Computed values

Task: estimate the r2SCAN+rVV10 with HSE06 band edges result for an Y monovacancy in spinel Y$_{2}$ZnSe$_{4}$ (under the most favorable growth conditions for the defect) (remark: further charges may be stable).
Answer: defect formation energy E^f for a mid-gap Fermi level 2.92 eV

Task: estimate the r2SCAN with HSE06 band edges result for Cl on O's site in Pr2(HPO3)3·H2O (space group P21/c) (site 4e at 0.34 0.12 0.8, in equilibrium with the phases into which the crystal would decompose).
Answer: defect formation energy E^f for a mid-gap Fermi level 1.04 eV

Q: What does r2SCAN+rVV10 with HSE06 band edges give for a Zn monovacancy in La$_{2}$MgZnTe$_{5}$ (space group Cmc2$_{1}$, no. 36) (under the most favorable growth conditions for the defect) (remark: further charges may be stable)?
A: The defect formation energy E^f for a mid-gap Fermi level is 0.89 eV.

Q: What does r2SCAN+rVV10 with HSE06 band edges give for Ag vacancy in AgIn2AsS2 (space group I-4m2) (in the growth that favours it most)?
A: The defect formation energy E^f for a mid-gap Fermi level is 0.97 eV.